First-principles data

monoclinic MgCd2SeTe2 (Cm, monoclinic) was studied in DFT (LDA), where its hole effective mass (harmonic mean over directions) equals 0.206 m0.
AlB4N4P (R3m) was studied in DFT-PBEsol, where its theoretical band gap equals 0.00 eV.